RPBE predicts that the (116)[11̄0] STGB in C11b WSi₂ (remark: not checked against measurements) has an interfacial work of separation of 3.70 J/m2.

LAK on r2SCAN geometries predicts that an In atom (bonded to 5 O; 4.00 Å from the defect) at interstitial H (charge -1; as H on metal; nearest metals In at 1.8 Å, Zn at 2.0 Å, Zn at 2.5 Å, Ga at 3.2 Å and Zn at 3.2 Å) in InGaZnO₄ (amorphous, quench rate = 270 K/ps) (remark: such values missed their lab check, which had only other elements; a learned potential made the glass; usually not the lowest form at this charge; includes a lasting rearrangement of the glass) has a ¹¹⁵In quadrupole coupling C_Q (eQV_zz/h) of 350 MHz.

optB88-vdW//rev-vdW-DF2 predicts that adsorbed Rh(CH₂CHCH₂)(CO) on Rh(111) (remark: the same calculation in rev-vdW-DF2 missed its lab check) has a formation energy w.r.t. Rh(s) + CH₄(g) + H₂O(g) + H₂(g) of 3.50 eV.

r2SCAN + SOC gives Ir₂Si [Pnma] (r2SCAN-relaxed structure, b < a < c) a Fermi velocity averaged over the Fermi surface of 3.14 ×10⁵ m/s.

transition-state theory on r2SCAN+rVV10 predicts that the reaction [C2H3O2]* + MoF6 → F* + [C2H3O2]MoF5 at a full inhibitor layer of acetic acid (bound by AcOH + OH* → C2H3O2* + H2O; 3.4 per nm²) on a-SiO₂ with a surface OH coverage of 4.1 per nm² (surface cell area 1.45 nm², p = 10 Pa) (remark: not checked against measurements; an unconfirmed saddle; one patch of a glass that a learned potential made; the slab has a lower form; with estimated vibrations) has an Arrhenius activation energy for reaction from the adsorbed state (400 °C) of 1.31 eV, a log10 of the pre-exponential factor for the reaction from the adsorbed state in s⁻¹ at 400 °C of 13.2, a base-10 logarithm of the unimolecular rate constant from the adsorbed state in s⁻¹ at 400 °C of 3.4, a log kb (base 10, backward reaction, s⁻¹) at 400 °C of 1.9 and a log10 of the fraction of impinging molecules that react at 400 °C of -11.7.

ωB97M-V/C-PCM//B3LYP-D4 predicts that OH⁻-mediated Si–Ge bond scission in the SiGe model cluster SiH(GeH₃)(OH)-GeH₃ in water (3 extra explicit H2O, [etchant] = 1 M, associative pathway) (remark: this method missed its lab check) has a G(reactant complex) − G(separated reactants) at 25 °C of -17.4 kJ/mol, a Gibbs free energy of the first transition state (Si-O bond formation and H transfer) relative to the separated reactants at 25 °C of 31.9 kJ/mol, a Gibbs energy change from the separated reactants to the first intermediate (adduct) at 25 °C of -9.9 kJ/mol, a G_rel(TS2) at 25 °C (Si–Ge bond rupture, isolated reactants = 0) of -0.4 kJ/mol, a ΔG(IM2) relative to isolated reactants (bond cleaved, new group on central atom, T = 25 °C) of -41.4 kJ/mol and a ΔG(TS3, H transfer) vs. separated reactants at 25 °C of -23.6 kJ/mol.

r2SCAN+rVV10 predicts that MoO2Br2 adsorbed on hydroxylated monoclinic ZrO₂(1̄11) facet bearing 4.5 bridging OH groups per square nanometer (cell footprint 1.33 nm²) (remark: includes a rearrangement of the surface; the adsorbed molecule has a nearly broken bond) has a Δμz of the cell on adsorption, with z along the outward normal and positive meaning positive end outward of -0.52 e Å, a shift in the adsorption energy due to zero-point vibrations of 0.03 eV and a harmonic entropy change of adsorption, ΔS_ads(250 °C, 1 bar) of -195 J/(mol K).

ωB97M-V/SMD//B3LYP-D4 gives the aqueous cleavage of the Si-O bond of Si(OH)3-OB(OH)3⁻ (a cluster model of borosilicate glass) by water (model with 3 extra explicit waters, reacting associatively in pure water) (remark: this method missed its lab check) a G(reactant complex) − G(separated reactants) at 25 °C of -3.0 kJ/mol, a Gibbs energy change from the separated reactants to the first intermediate (adduct) at 25 °C of 72.0 kJ/mol, a relative Gibbs energy of TS2 (2 H transfers, 25 °C, separated reactants = 0) of 102.7 kJ/mol, a second-intermediate free energy referenced to the free reactants (adduct, 25 °C) of 47.1 kJ/mol, a ΔG(TS3, Si–O cleavage) vs. separated reactants at 25 °C of 50.0 kJ/mol and a relative Gibbs energy of the post-reaction complex (25 °C, separated reactants as zero) of 4.6 kJ/mol.

RPBE ΔSCF on r2SCAN+rVV10 geometries gives an O atom (in ClMoO2; bonded to Mo, and to Ir of the surface; one of 2 alike) of the adsorbed product of the step MoO2Cl2 → MoO2Cl* + Cl* on bare Ir(111) surface (at a coverage of 0.98/nm²) (remark: not checked against measurements; the product may have lower forms) an O 1s binding energy shift relative to O bonded to Mo in gas-phase MoO₂Cl₂ (work function of the adsorbate-free surface added) of -2.78 eV.

B2GP-PLYP-D3(BJ)//ωB97X-D3(BJ) predicts that gaseous NiF(OH)⁺ (quartet, cation of: fluoro(hydroxo)nickel) (remark: the doublet is spin-contaminated, so the true gap may differ much) has an electronic spin-state splitting E_doublet − E_quartet of 0.00 eV.

harmonic transition-state theory on RPBE//rev-vdW-DF2 gives the elementary step BHOC(CH₃)(CHC(CH₃)(O))* → BOC(CH₃)(CHC(CH₃)(O))* + H* over the Mo(110) slab a log10 k_fwd (s⁻¹) at 200 °C of 10.9, a log10 k_fwd (s⁻¹) at 300 °C of 11.4, a log10 k_fwd (s⁻¹) at 400 °C of 11.7 and a log₁₀(k_−1/s⁻¹), reverse step, per site with θ = 1 for each reacting adsorbate, T = 300 °C of 11.2.

r2SCAN on HSE06 geometries gives Au incorporated on the Hf sublattice in monoclinic HfO₂ (charge +2, spin 1/2, about C1 symmetry, nucleus: O with 1 Au at 2.01 Å and 2 Hf at 2.16 to 2.22 Å, 2.64 Å from the atom with the most spin) (remark: in a test radical the isotropic part was over 25% off the all-electron value) a ¹⁷O A_iso of -7.40 MHz and an axial component of the ¹⁷O hyperfine tensor, (A∥ − A_iso)/2 of -7.15 MHz.

HSE06 predicts that H interstitial near the amorphous Al₂O₃/amorphous InGa₃Zn₂O₈ interface (d = 4.0 Å from interface 1 into a-InGa₃Zn₂O₈, bonding: 1 O (q = +1), 1 Ga + 1 Zn (q = -1)) (remark: one site in one model; one charge is only metastable; includes a wider rearrangement of the stack; this method missed its lab check) has a thermodynamic charge-state transition energy (+1/0) measured from the valence band top of amorphous InGa₃Zn₂O₈ of 6.19 eV, a conduction band minimum of amorphous InGa₃Zn₂O₈ minus the (+1/0) charge transition level of -3.33 eV, a thermodynamic charge-state transition energy (+1/0) measured from the valence band top of amorphous Al₂O₃ of 5.95 eV and a conduction band minimum of amorphous Al₂O₃ minus the (+1/0) charge transition level of -0.52 eV.

ωB97M-V//ωB97X-D3(BJ) gives the gas-phase dissociation Ru(dmbd)(CO)3⁺ → Ru(dmbd)(CO)2⁺ + CO (dmbd: 2,3-dimethylbutadiene) (remark: not checked against measurements; far from the other functionals) a dissociation energy at 0 K of 1.05 eV.

r2SCAN-D4//ωB97X-D3(BJ) predicts that the dissociation of gaseous WF into W and F atoms (remark: not checked against measurements; a ground state's spin is unsure) has a bond dissociation energy (BDE) at 0 K of 5.42 eV.

r2SCAN predicts that Zr on Ru's site in RuAl [Pm-3m] (remark: not checked against measurements; may not be converged with the cell's size) has a formation energy relative to the most stable Zr site in the extreme Ru-rich limit, where a native defect has zero formation energy of 2.30 eV, a formation energy relative to the most stable Zr site in the extreme Al-rich limit, where a native defect has zero formation energy of 0.40 eV and a relative formation energy of Zr (most stable site = 0) at chemical potentials midway between the two limits of 1.35 eV.

ωB97X-D3(BJ) gives the transition state for the gas-phase silylation reaction PtCl₂(CO)₂ + SiH₂Cl₂ → Pt(SiHCl₂)Cl(CO)₂ + HCl (step 1 of the 2-step path with 2S+1 = 1) a H-Cl bond distance (bond that forms during the reaction) of 2.81 Å and a Mayer bond order of the H–Cl bond formed in the reaction of 0.00.

r2SCAN gives an O atom (bonded to 3 Ga; 3.47 Å from the defect) at interstitial H (charge -1; as a hydroxyl; nearest metals Ga at 2.5 Å, Ga at 2.5 Å, Ga at 2.8 Å, Ga at 3.0 Å and Ga at 3.0 Å) in Ga₂O₃ with an amorphous structure (remark: such values missed their lab check; a learned potential made the glass; metals trap two of the electrons, and in HSE06 such forms are almost never as stable as charge +1; includes a lasting rearrangement of the glass) a C_Q(¹⁷O) of 4.14 MHz and an electric-field-gradient (EFG) asymmetry η of 0.23.

rev-vdW-DF2 gives BH_ads → B_ads + H_ads on the (101̄1) surface of ruthenium (remark: this method missed its lab check) an activation energy from the adsorbed reactant of 0.09 eV.

r2SCAN+rVV10 gives the reaction HfCp(NMe2)3 → C11H22HfN3* + H* (by C-H scission; HfCp(NMe2)3 = (cyclopentadienyl)tris(dimethylamido)hafnium) at a full inhibitor layer of aniline (bound by aniline → C6H6N* + ½ H2; 5.4 per nm²) on pristine Cu(111) (cell footprint 1.48 nm²) (remark: not checked against measurements; a surface atom is drawn up, over an unknown barrier; from a constrained structure, not a true saddle) a TS energy relative to separated reactants of 2.72 eV, an activation barrier from the adsorbed state of 3.35 eV and a transition-state destabilization by the inhibitor (positive if raised), inhibited minus uninhibited surface at their respective best sites of 3.36 eV.

r2SCAN+rVV10 gives RuO4 adsorbed on a-Al₂O₃ with a surface OH coverage of 7.2 per nm² (cell footprint 1.11 nm²) (remark: includes a surface proton's move; one patch of a glass that a learned potential made; the slab has a lower form) a Δμz of the cell on adsorption, with z along the outward normal and positive meaning positive end outward of -0.10 e Å, a shift in the adsorption energy due to zero-point vibrations of 0.04 eV and a harmonic entropy change of adsorption, ΔS_ads(250 °C, 1 bar) of -151 J/(mol K).

r2SCAN predicts that an O atom (bonded to 2 In and 1 Ga; 3.28 Å from the defect) at interstitial H (charge -1; as a hydroxyl; nearest metals In at 2.6 Å, Ga at 2.6 Å, In at 2.8 Å, In at 2.8 Å and In at 3.1 Å) in amorphous In-Ga oxide (In:Ga = 3:1) (remark: not checked against measurements; a learned potential made the glass; it may ionize in a larger cell; metals trap two of the electrons, and in HSE06 such forms are almost never as stable as charge +1; includes a lasting rearrangement of the glass; without the cell's charged background, about 0.2 eV higher per unit of positive charge; with the core hole its sign may differ) has an O 1s binding energy shift without final-state effects, relative to the O average in the defect-free film of -0.47 eV and an initial-state contribution to the O 1s binding energy shift, referenced to the same atom with no defect present of -0.23 eV.

ωB97M-V//ωB97X-D3(BJ) predicts that gaseous SiF3(NHMe) (name: trifluoro(methylamino)silane) has a ΔE for cation relaxation from the neutral equilibrium structure of -0.63 eV.

PBE0-D3(BJ)//ωB97X-D3(BJ) gives the gas-phase bond fission of WCl₂(OH) yielding WCl(OH) + Cl (remark: not checked against measurements; a ground state's spin is unsure) a bond dissociation energy (BDE) at 0 K of 4.52 eV.

HSE06 (relaxed in HSE06) predicts that H_O (one H on an O site) in amorphous In-Ga-Zn oxide with In:Ga:Zn = 2:1:2 (site average) (remark: a learned potential made the glass; not checked against measurements; leaves out levels buried in the valence band, so may be too shallow; some of its traps are shallow in r2SCAN, and may ionise in a larger cell) has a filled KS defect level vs. CBM, q = -1 of -0.86 eV.

PBE0-D3(BJ)//ωB97X-D3(BJ) gives the reaction MoCl₅(NH₂)(g) + e⁻ → MoCl₄(NH₂)(g) + Cl⁻(g) (remark: not checked against measurements) a 0 K thermochemical threshold energy of -2.40 eV.

ωB97X-D3(BJ) predicts that gaseous FeI2⁺ (sextet, cation of: iron diiodide) (remark: a ground state's spin is unsure) has a vibrational zero-point energy of 0.042 eV.

binary-encounter-Bethe (BEB) theory on Hartree-Fock orbitals with an ωB97M-V threshold predicts that gaseous FeCl2(CO) (name: carbonyldichloroiron) (remark: not checked against measurements; Hartree-Fock's electronic state may differ from DFT's) has a peak value of the total electron ionisation cross-section Q_ion of 11.8 Å² and an electron energy E_max at peak ionization cross section of 78 eV.

TASK predicts that a-SiO₂/a-InGaZnO₄ interface with a nearby oxygen vacancy (interface 2, depth 3.1 Å into a-InGaZnO₄, CN(Ga) = 1, CN(In) = 1, CN(Zn) = 1) (remark: one site in one model; not converged with the cell's size; a lower structure may be missing; the same calculation in HSE06 missed its lab check) has an effective correlation energy U for defect charge q = +1 of 0.02 eV.

ωB97M-V/SMD//B3LYP-D4 predicts that the silicon nitride wet-etch step in which water, aided by HF, cleaves the Si-N bond of the model cluster Si(NH₂)₂(OH)-NHSiH₃ in aqueous solution (3 extra explicit H2O, [etchant] = 1 M, associative pathway) (remark: this method missed its lab check) has a free energy of the Si–N bond-breaking transition state TS4 relative to the isolated reactants at 25 °C of -8.8 kJ/mol and a relative Gibbs energy of the post-reaction complex (25 °C, separated reactants as zero) of -76.3 kJ/mol.

ωB97M-V/SMD//B3LYP-D4 with no outer waters predicts that [ZrCl(OH)₂(H₂O)₃]⁺ in aqueous solution (distorted octahedral structure, 2S + 1 = 1) has an IAO charge on Zr of 1.65 e, a q_IAO(Cl ligand) of -0.51 e, a mean IAO charge of the hydroxo ligands of -0.37 e, an average intrinsic atomic orbital (IAO) charge per coordinated water molecule of 0.20 e and a most positive H atomic charge (IAO) of 0.449 e.

PBEsol gives wurtzite Al₀.₆₇Sc₀.₃₃N doped with 8.33% B on the cation sites ((0001) film, εxx = εyy = 0%, single SQS cell (Al₂₈Sc₁₆B₄N₄₈)) (remark: not checked against measurements) a vL along c at constant D of 7.78 km s⁻¹.